With transition-state theory on r²SCAN+rVV10, we obtain for the etch step (*O)3SiF + HCl(g) → (*O)2SiClF + *OH (HCl breaking the Si-O back bond) on α-quartz SiO2(10-10) with 7.6 vicinal silanols per nm² (1.31 nm² cell) (remark: this method missed its lab check on barriers) a log10 of the reaction rate per free site in s⁻¹ from the gas phase at 1 Torr and 25 °C of -24.8, a log10 of the reaction rate per free site in s⁻¹ from the gas phase at 1 Torr and 250 °C of -13.3, a log10 of the reaction rate per free site in s⁻¹ from the gas phase at 1 Torr and 600 °C of -7.2, a log10 of the rate constant in s⁻¹ for reaction from the adsorbed state at 25 °C of -23.1, a log10 of the rate constant in s⁻¹ for reaction from the adsorbed state at 250 °C of -8.2 and a log10 of the rate constant in s⁻¹ for reaction from the adsorbed state at 600 °C of -0.2.